First-principles data

| Compound | Symmetry | Case | Functional | Remark | Result |
|---|---|---|---|---|---|
| orthorhombic Si$_{3}$C | No. 44 | neutral $\mathrm{V_{C}}$ center, 40-atom cell | r2SCAN | - | mean outward shift of the defect site's first shell of neighbours -0.182 Å; largest shift of a host atom 1.242 Å |
| monoclinic Hf$_{2}$GeSiO$_{8}$ | No. 12 | - | LDA | - | volume 10.3 Å³ per atom |
| monoclinic Sn$_{3}$Te$_{2}$ | No. 11 | - | MACE-MPA-0 (machine-learned potential) | - | shear modulus (Hill average) 8.45 GPa; Young's modulus (Hill average) 23.25 GPa |
| CuSb2GaTe5 | P3m1 | I substituting for Te (site 5 of 5), 1 in 20 | SevenNet-0 (machine-learned potential) | doubtful: it includes the strain energy of another functional's geometry | substitution energy -0.49 eV |